## Y4HfN5 in C2/m
r2SCAN results
net spin moment: 0.0 Bohr magnetons per atom